{"formula": "substitutional Y on the Mo site next to Te vacancy in freestanding 2H-MoTe2 monolayer", "xc": "r2SCAN+rVV10", "remark": "such values missed their lab check", "(−2/−1) charge transition level above the VBM [eV]": 1.29, "(−2/−1) charge transition level below the CBM [eV]": -0.12, "(-1/-2) transition level referenced to vacuum [eV]": -3.79}
{"formula": "orthorhombic Si2CN4", "sg": "Aea2", "case": "Pd interstitial", "xc": "hybrid DFT (HSE06)", "remark": "a lower state may be missing; less sure for a partly filled d or f shell; the host's gap may be too narrow; this method missed its lab check", "(+1/+2) charge transition level above the VBM [eV]": 0.88, "(+1/+2) charge transition level below the CBM [eV]": 4.90, "(0/+1) charge transition level above the VBM [eV]": 2.38, "(0/+1) charge transition level below the CBM [eV]": 3.40}
{"formula": "cubic Al4Sb3As", "sg": "P-43m", "case": "B substituting for As, alloy with ordered site occupancies", "xc": "r2SCAN+rVV10 with HSE06 band edges", "remark": "spin-orbit coupling matters here, and is left out; a charge may not be stable", "(−2/−1) charge transition level above the VBM [eV]": 0.39, "(−2/−1) charge transition level below the CBM [eV]": 1.03}
{"formula": "monoclinic InGaZnO4", "sg": "P2/m", "case": "W–vacancy complex (W_In–v_Ga), with an ordered cation distribution, In sublattice site surrounded by 6 O at 2.19 Å on average, net spin moment 0 μB when the charge is 0 and 1 μB when it is -1, in a metastable geometry when it is 0", "xc": "HISS", "remark": "the same atoms are lower as another defect; this method missed its lab check", "(−1/0) charge transition level above the VBM [eV]": 3.21, "(−1/0) charge transition level below the CBM [eV]": 0.83}
{"formula": "interstitial Sn in amorphous Ta3N5", "case": "most stable site in each amorphous cell, cell-averaged", "xc": "DD-PBE0 on r2SCAN geometries", "remark": "not checked against measurements; a learned potential made the glass", "(+2/+4) charge transition level above the VBM [eV]": 1.34}
{"formula": "wurtzite BeO", "sg": "P63mc", "case": "interstitial Cr", "xc": "r2SCAN with HSE06 band edges", "remark": "a lower state may be missing; less sure for a partly filled d or f shell; an unsure finite-size correction; the host's gap may be too narrow", "(+2/+3) charge transition level above the VBM [eV]": 4.05, "(+2/+3) charge transition level below the CBM [eV]": 5.51, "(+1/+2) charge transition level above the VBM [eV]": 5.18, "(+1/+2) charge transition level below the CBM [eV]": 4.38}
{"formula": "ZnO", "case": "As substituting for O, N↑ − N↓ equivalent to 1 μB at q = 0 and 0 μB at q = -1", "measured": "ZnO (P63mc): defect level above the valence band 115 meV (for As, As-related acceptor, shallower of two, photoluminescence), defect level above the valence band 164 meV, or 0.164 eV (for As, As-related acceptor, deeper of two, photoluminescence)", "xc": "DFT (r2SCAN)", "remark": "this method missed its lab check", "(−1/0) charge transition level above the VBM [eV]": 1.14, "(−1/0) charge transition level below the CBM [eV]": 0.12}
{"formula": "InAl3P4", "sg": "P-43m", "case": "Cu on In's site, an ordered alloy", "xc": "r2SCAN with HSE06 band edges", "remark": "less sure for a partly filled d or f shell; the host's gap may be too narrow; this method missed its lab check", "(0/+1) charge transition level above the VBM [eV]": 0.20, "(0/+1) charge transition level below the CBM [eV]": 2.20, "(−1/0) charge transition level above the VBM [eV]": 0.82, "(−1/0) charge transition level below the CBM [eV]": 1.58, "(−2/−1) charge transition level above the VBM [eV]": 1.33, "(−2/−1) charge transition level below the CBM [eV]": 1.07}